{"compound": "A-lanthanum oxide", "system": "substitutional Mn on the La site, charge +1, spin 3/2, about Cs symmetry, nucleus: O with 1 Mn at 1.76 Å and 3 La at 2.41 to 2.44 Å, 1.76 Å from the atom with the most spin", "method": "PBEsol on HSE06 geometries", "remark": "this charge is never the stable one", "¹⁷O Fermi contact term [MHz]": -0.94, "anisotropic ¹⁷O hyperfine coupling constant b (A∥ = a + 2b) [MHz]": 5.54, "¹⁷O quadrupole coupling constant [MHz]": -5.32, "integrated spin magnetization in the atom's Voronoi volume [electrons]": 0.071}
{"compound": "the reaction SiH2F* → SiHF* + H* on Ni/Si-terminated NiSi(010) (axes b < a < c)", "method": "r2SCAN+rVV10//rev-vdW-DF2", "remark": "the same calculation in rev-vdW-DF2 missed its lab check; a bond is so stretched that an adsorbate may be little more than its pieces; the saddle has no imaginary mode on a rigid slab; the barrier may be too low, as DFT didn't follow the whole path", "activation energy from the adsorbed reactant [eV]": 0.22}